Calculated properties

We ran r2SCAN shifted to the HSE06 gap on La2CuGaS5 in Cmc2_1, #36 and found that its refractive index at long wavelengths is 2.64, its electronic permittivity is 6.95, its refractive index at 589 nm is 2.93, its birefringence at long wavelengths is 0.086, its birefringence at 589 nm is 0.014 and its onset of direct absorption at 1 per μm is 2.13 eV.
When La2Ti3O9 in P-1 is calculated with DFT-r2SCAN, the energy above hull is 46 meV/atom, the cohesive energy is 6.92 eV/atom and the density is 5.07 g/cm³.
We ran DFT-r2SCAN on Li2SnN2 in P-3m1, #164 and found that its energy of formation is -0.38 eV per atom.
We ran DFT-r2SCAN on YAuAl in P-6m2 and found that its states at Fermi level with spin-orbit coupling is 0.33 per eV per atom.